SevenNet-0 (machine-learned potential) gives Sc2RuNi (P4/mmm) a formation enthalpy of -0.59 eV per atom.
SCAN+rVV10 gives Mg4O8SiTi (F-43m) (remark: doubtful) an electron band mass of 3.75 m₀.
MACE-MPA-0 (machine-learned potential) gives Lu4MgN2Ti2Zn (I4/mmm) a bulk modulus of 102 GPa.
MACE-MPA-0 (machine-learned potential) predicts that AuCu6Ge (P-6m2) has a c44 of 31.71 GPa, a VRH Poisson's ratio of 0.371, a polycrystalline longitudinal elastic wave velocity vl of 4.228 km s⁻¹, an aggregate shear-wave velocity VS of 1.913 km s⁻¹ and a θD^el of 271.2 K.
SevenNet-l3i5 (machine-learned potential) gives Al3As3In2P2 (R3m) a volume of 24.8 Å^3/atom.
MS0 predicts that Al2NbRh (P4/mmm) (remark: doubtful) has an average vF of 5.135 10⁵ m/s.
SCAN gives Ge5Si2Sn (Pmm2) (remark: doubtful: the gap is so narrow that the bands may be crossed or inverted) a calculated band gap of 0.09 eV.
PET-OMAD-S (machine-learned potential) gives C3Ti2V (P-3m1) a bulk modulus of 250 GPa.
GGA-PBEsol predicts that MgPb2SSe2 (Cmc21) has a volume of 26.4 Å^3/atom.
DFT-LDA predicts that CSi4 (I-4m2) has a volume of 15.4 Å^3/atom.
PET-OMat-S (machine-learned potential) gives Ga4In2P3Sb3 (P3m1) (remark: without LO-TO splitting) an ω_max(Γ) of 331 cm^-1.
GGA-PBEsol predicts that GeTi2 (P63/mmc) (keeping the Ti2Sn lattice) has a lowest Γ-point phonon frequency excluding acoustic modes (imaginary reported as negative) of 103.7 cm^-1.
GGA-PBEsol predicts that Tl2Au4SbBi (Fmmm) (remark: doubtful) has a D(E) averaged from about 0.2 eV below to about 0.2 eV above EF of 0.426 states/eV per atom.
DSH predicts that GaN6Sc3Y2 (P-6m2) has a calculated band gap of 2.82 eV.
GGA-PBEsol gives Au2In2PbSb (R3m) (remark: without LO-TO splitting) an ω_max(Γ) of 127 cm^-1.
r2SCAN+rVV10 predicts that LaMg2O6Ta (R-3) has a volume of 12.8 Å^3/atom.